Task: estimate the DFT (r2SCAN) result for a (0001)-oriented surface of Ta$_3$Mo$_4$ (space group R$\bar{3}$m) (thickness t = 19.5 Å).
Answer: surface formation energy 3.7 J m⁻²

Q: What does DFT-PBEsol give for the (10-11) surface of Ru2IrO6 (space group P-3m1) (11.2 Å film)?
A: The surface formation energy is 0.9 J m⁻².

Q: What does DFT (r2SCAN) give for a (0001)-oriented surface of MgCrO$_3$ (space group R$\bar{3}$) (thickness t = 9.1 Å)?
A: The surface formation energy is 0.9 J m⁻².

Task: estimate the hybrid DFT (HSE06) result for a (010)-oriented surface of barium manganese fluoride (BaMnF$_4$) (space group Cmc2$_1$) (thickness t = 7.5 Å) (remark: not the ground state).
Answer: surface formation energy 0.3 J m⁻²

Q: What does DFT-PBEsol give for a (10$\bar{1}$1)-oriented surface of iridium (Ir) (space group R$\bar{3}$m) (thickness t = 11.7 Å)?
A: The surface formation energy is 2.8 J m⁻².

Task: estimate the DFT-PBEsol result for the (11-20) surface of HgZn3S3Te (space group P3m1) (10.0 Å film).
Answer: surface formation energy 0.2 J m⁻²

Task: estimate the HSE12s+SOC result for a (110)-oriented surface of Ta$_3$Ru$_2$Al (space group P4/mmm) (thickness t = 8.4 Å) (remark: doubtful: it includes the strain energy of another functional's geometry).
Answer: surface formation energy 2.4 J m⁻²

Task: estimate the SCAN+rVV10 result for the (100) surface of ScAsS (space group P4/nmm) (10.9 Å film) (remark: doubtful: it includes the strain energy of another functional's geometry).
Answer: surface formation energy 1.0 J m⁻²

Task: estimate the DFT-PBEsol result for a (100)-oriented surface of Ag$_2$B$_2$SSe$_3$ (space group C2) (thickness t = 4.5 Å).
Answer: surface formation energy 0.7 J m⁻²

Q: What does DFT-PBEsol give for a (010)-oriented surface of LiFeAl$_2$O$_6$ (space group C2/m) (thickness t = 16.8 Å) (remark: not the ground state)?
A: The surface formation energy is 1.5 J m⁻².

Q: What does DFT (r2SCAN) give for a (101)-oriented surface of Al$_2$TeSe$_4$ (space group I4/m) (thickness t = 9.7 Å)?
A: The surface formation energy is 0.3 J m⁻².

Task: estimate the GAM result for the (001) surface of CaIrIn2 (space group Cmcm) (8.0 Å film) (remark: doubtful: it includes the strain energy of another functional's geometry).
Answer: surface formation energy 0.8 J m⁻²

Q: What does SevenNet-l3i5 (machine-learned potential) give for a (010)-oriented surface of uranium monosilicide (USi) (space group Pnma) (thickness t = 3.5 Å)?
A: The surface formation energy is 1.2 J m⁻².

Task: estimate the DFT (r2SCAN) result for the (010) surface of ScIn4N5 (space group Cm) (3.5 Å film).
Answer: surface formation energy 1.3 J m⁻²

Q: What does HSE12s give for a (100)-oriented surface of RhAg$_8$ (space group I4/mmm) (thickness t = 8.5 Å) (remark: doubtful: it includes the strain energy of another functional's geometry)?
A: The surface formation energy is 0.9 J m⁻².

Q: What does DFT (LDA) give for a (001)-oriented surface of scheelite-type potassium pertechnetate (space group I4$_1$/a) (thickness t = 6.3 Å) (remark: doubtful: it includes the strain energy of another functional's geometry)?
A: The surface formation energy is 0.3 J m⁻².

Task: estimate the DFT-PBEsol result for the (010) surface of Zr2CoS4 (space group Cm) (8.9 Å film).
Answer: surface formation energy 1.0 J m⁻²

Q: What does hybrid DFT (HSE06) give for the (110) surface of NaTaN2 (space group I-42d) (7.5 Å film)?
A: The surface formation energy is 1.9 J m⁻².

Task: estimate the rev-vdW-DF2 result for a (001)-oriented surface of Au$_4$Cu$_4$Ge (space group I4/mmm) (thickness t = 7.5 Å) (remark: doubtful: it includes the strain energy of another functional's geometry).
Answer: surface formation energy 1.2 J m⁻²

Q: What does MACE-MPA-0 (machine-learned potential) give for a (110)-oriented surface of MgSc$_2$Fe (space group P4/mmm) (thickness t = 4.4 Å)?
A: The surface formation energy is 1.1 J m⁻².

Task: estimate the hybrid DFT (HSE06) result for the (010) surface of HfTi2SiO8 (space group Imm2) (9.7 Å film).
Answer: surface formation energy 0.9 J m⁻²

Q: What does optB88-vdW give for a (100)-oriented surface of CaRhGa$_3$ (space group I4mm) (thickness t = 6.3 Å) (remark: doubtful: it includes the strain energy of another functional's geometry)?
A: The surface formation energy is 1.0 J m⁻².

Task: estimate the CHGNet 0.3.0 (machine-learned potential) result for a (100)-oriented surface of Pb$_5$Se$_2$Te$_3$ (space group Immm) (thickness t = 6.7 Å) (remark: doubtful: the cells may differ in a second way, such as a distortion that only some of them made, so their differences needn't come from the stated change).
Answer: surface formation energy 0.2 J m⁻²

Q: What does r2SCAN+SOC give for a (100)-oriented surface of Ir$_2$Zn$_2$B (space group P4/mbm) (thickness t = 11.3 Å) (remark: doubtful: it includes the strain energy of another functional's geometry)?
A: The surface formation energy is 2.4 J m⁻².

Q: What does HSEsol give for a (100)-oriented surface of TiNb$_5$ (space group Cmmm) (thickness t = 9.2 Å) (remark: doubtful: it includes the strain energy of another functional's geometry)?
A: The surface formation energy is 2.3 J m⁻².

Q: What does DFT (r2SCAN) give for the (010) surface of RhNi3Si2 (space group Pmc21) (20.7 Å film)?
A: The surface formation energy is 2.3 J m⁻².

Task: estimate the HISS result for a (11$\bar{2}$0)-oriented surface of Ba$_2$NiCu (space group R3m) (thickness t = 6.4 Å) (remark: doubtful: it includes the strain energy of another functional's geometry).
Answer: surface formation energy 0.5 J m⁻²

Q: What does EAM (force field) give for a (100)-oriented surface of PtAg$_3$ (space group I4/mmm) (thickness t = 6.1 Å)?
A: The surface formation energy is 1.2 J m⁻².

Q: What does hybrid DFT (HSE06) give for a (11$\bar{2}$0)-oriented surface of HfCuZn (space group P$\bar{6}$m2) (thickness t = 12.8 Å) (remark: doubtful: it includes the strain energy of another functional's geometry)?
A: The surface formation energy is 1.8 J m⁻².

Q: What does MS1 give for the (001) surface of CsVS2 (space group C2/c) (10.3 Å film) (remark: doubtful: it includes the strain energy of another functional's geometry)?
A: The surface formation energy is 0.5 J m⁻².

Q: What does hybrid DFT (HSE06) give for a (100)-oriented surface of AgSnBi (space group I4mm) (thickness t = 8.4 Å) (remark: doubtful: it includes the strain energy of another functional's geometry)?
A: The surface formation energy is 0.5 J m⁻².

Task: estimate the DFT (r2SCAN) result for a (010)-oriented surface of fergusonite dysprosium niobate (thickness t = 5.5 Å).
Answer: surface formation energy 1.3 J m⁻²